## GaTi2SiN5 [P21/m]
r2SCAN results
E_f: -1.25 eV atom⁻¹